Computed values

| Formula | Space group | System | Theory | Remark | Result | lab value |
|---|---|---|---|---|---|---|
| intermetallic Zr8Au (100) | I4/mmm | 9.5 Å thick | r2SCAN+SOC | - | work function φ 3.42 eV | - |
| intermetallic Nb14VPt | P4/mmm | neutral Pt on the Nb site (Pt(Nb)) (site 2 of 5), 32-atom cell, chemical potentials of the pure elements | r2SCAN+D3(BJ) | - | E_f -1.63 eV | - |
| SrMg8Ir4 | I4/mmm | neutral Ir vacancy, 52-atom cell, from the pure elements | optB88-vdW | doubtful: it includes the strain energy of another functional's geometry | E_f 1.85 eV | - |
| rhombohedral beta-CuCNS | - | W substitutional on Cu (WCu), 1-in-8 replacement | AM05 | doubtful: it includes the strain energy of another functional's geometry | substitutional energy 4.50 eV | - |
| intermetallic Ta5Fe (110) | P4/mmm | 9.0 Å thick | DFT-r2SCAN | - | work function φ 4.70 eV | - |
| intermetallic NbWAl6 (010) | C2/m | 9.7 Å thick | AM05 | doubtful: it includes the strain energy of another functional's geometry | surface energy σ 2.06 J/m² | - |
| Ca3Pd2As4 (calcium palladium arsenide) | C2/m | - | DFT-r2SCAN | - | lattice parameter a 10.94 Å; lattice constant b 4.388 Å; unit-cell parameter c 8.259 Å; density 5.404 g/cc; average nearest-neighbour interatomic distance 2.647 Å; conventional unit-cell parameter β 101.1 ° | - |
| Y5N (yttrium nitride) | R-3m | - | WC | - | near-Fermi-level density of states (DOS, window half-width ≈ 0.2 eV) 1.019 states/eV per atom | - |
| Cr3N2 (chromium nitride) | R-3c | (0001) face, 9.4 Å thick | MACE-MPA-0 (machine-learned potential) | - | surface energy σ 2.04 J/m² | - |
| intermetallic ScMnPt2 (100) | I4/mmm | 6.1 Å thick | DFT-HSE06 | - | magnetic moment 1.14 Bohr magnetons per atom | - |
| TaCrAlC (tantalum chromium aluminum carbide) | P63mc | (10-10) face, 5.1 Å thick | r2SCAN+SOC | doubtful: the reference from which the result counts may be unsound | surface energy σ 2.33 J/m² | - |
| dimagnesium silicate | Fddd | In substitutional on Si (InSi), 1-in-4 replacement | DFT-HSE06 | - | theoretical width of the largest electronic gap close to EF 4.312 eV; theoretical ε(lowest unoccupied) − ε(highest occupied) 0.388 eV; cell spin magnetic moment 1 μ_B; maximum local spin moment 0.212 μ_B | undoped Mg2SiO4 (forsterite, Pnma): band gap 8.4 eV (single crystal) |